First-principles data

crystal; symmetry; system; method; remark; result
Nb6Zn7; R-3m; r2SCAN structure; DFT (PBEsol); -; "a-axis ρ₀λ figure of merit in the constant-mean-free-path approximation 32.8 ×10⁻¹⁶ Ω m²; ρ₀λ product along c (constant mean free path approximation) 24.0 ×10⁻¹⁶ Ω m²; ρλ (constant λ, from direction-averaged σ) 29.2 ×10⁻¹⁶ Ω m²"
Ru(0001) (clean surface); -; "reaction HfCp(NMe2)3 → C11H22HfN3* + H* (by C-H scission; HfCp(NMe2)3 = (cyclopentadienyl)tris(dimethylamido)hafnium) at a full inhibitor layer of C6H6 (bound by C6H6 → C6H6*; 2.5 per nm²), less one molecule per cell,, 1.57 nm² cell, gas at 10 Pa"; transition-state theory on optB88-vdW//r²SCAN+rVV10; "not checked against measurements; an unconfirmed saddle; the inhibitors move aside, over an unknown barrier; with estimated vibrations"; "Arrhenius activation energy of the surface reaction starting from the adsorbed state at 250 °C 0.75 eV; log10(k/s⁻¹) from the adsorbed state at 250 °C 5.8; log10(k_−1/s⁻¹) for the reverse step at 250 °C 5.6; base-10 logarithm of the reactive sticking coefficient, 250 °C -3.3"